{"compound": "TaVNb2O10", "space_group": "Cm, monoclinic", "method": "GGA-PBEsol", "remark": "doubtful: the cell and its end members may not have kept one structure", "alloy formation enthalpy from the C2/m parent compounds TaNbO5 and VNbO5 [meV per atom]": 17.62}